AgAu2Zn (space group Pmmn)
functional: r²SCAN
G: 15 GPa
Young's modulus E: 45 GPa